1. thermal ALD of Mo on Mo(111) from MoO2Cl2, then O2, then H2, doses: 10 Pa for 2 s then 100 Pa for 10 s then 100 Pa for 10 s, with 5 s purges: a mean-field microkinetic model on optB88-vdW//rev-vdW-DF2 (worse than guessing on published processes) (remark: this model missed its lab check; saturation is unsure, as dense layers rebuild the surface; no growth of Mo, with solid MoO2 favoured; that may be false, as this functional puts deposition too far uphill) net number of Mo atoms deposited per unit area per cycle at 100 °C 0.00 atoms/nm², net number of Mo atoms deposited per unit area per cycle at 200 °C 0.00 atoms/nm², net number of Mo atoms deposited per unit area per cycle at 300 °C 0.00 atoms/nm², net number of Mo atoms deposited per unit area per cycle at 400 °C 0.00 atoms/nm²
2. three-pulse thermal ALD process for MoSi2 with MoOCl4 first, SiHCl3 second and H2 third on Si-terminated tetragonal MoSi2(112), doses: 10 Pa for 2 s then 100 Pa for 10 s then 100 Pa for 10 s, with 5 s purges: a mean-field microkinetic model on RPBE//rev-vdW-DF2 (worse than guessing on published processes) (remark: this model missed its lab check; some by-products' volatility is assumed; saturation is unsure, as dense layers rebuild the surface; no growth of MoSi2, with solid SiO2 favoured; that may be false, as this functional puts deposition too far uphill) net number of Mo atoms deposited per unit area per cycle at 100 °C -0.016 atoms/nm², net number of Si atoms deposited per unit area per cycle at 100 °C -0.031 atoms/nm²
3. thermal ALD of Mo3Si on Si-terminated Mo3Si(110) from MoH2Cp2, then SiH2I2, doses: 10 Pa for 2 s then 100 Pa for 10 s, with 5 s purges: a mean-field microkinetic model on RPBE//rev-vdW-DF2 (worse than guessing on published processes) (remark: this model missed its lab check; growth from the precursor alone may be false; the model has no sink for the precursor's carbon, so any that stays limits growth; some by-products' volatility is assumed; no growth of Mo3Si; that may be false, as this functional puts deposition too far uphill) net number of Mo atoms deposited per unit area per cycle at 100 °C 0.00 atoms/nm², net number of Si atoms deposited per unit area per cycle at 100 °C 0.00 atoms/nm², net number of Mo atoms deposited per unit area per cycle at 200 °C 0.00 atoms/nm², net number of Si atoms deposited per unit area per cycle at 200 °C 0.00 atoms/nm²